Formula; Space group; Theory; Remark; Energy of formation [eV per atom]; observed
ScGa2AlO6; Cm, #8; SCAN; doubtful: it includes the strain energy of another functional's geometry; -2.77; -
α-cristobalite SiO2; P41212; PBEsol+D3(BJ); doubtful: it includes the strain energy of another functional's geometry; -2.86; formation enthalpy = -216.9 kcal/mol, or -3.135 eV/atom (α-cristobalite, 298 K)
NiHgO2; P21/c, #14; PBEsol; -; -0.60; -
HfZr2SiO8; P-4m2, #115; SevenNet-0 (machine-learned potential); -; -2.94; -
copper iron diselenide (CuFeSe2); P-42m, #111; PW91; "not the ground state; doubtful: it includes the strain energy of another functional's geometry"; -0.12; -
Nb3CP2; P-3m1, #164; RPBE; doubtful: it includes the strain energy of another functional's geometry; -0.53; -
W3CrO12; R-3, #148; PBEsol; doubtful: it includes the strain energy of another functional's geometry; -1.92; -
ScNbGa2; P4/mmm, #123; PBEsol; -; -0.44; -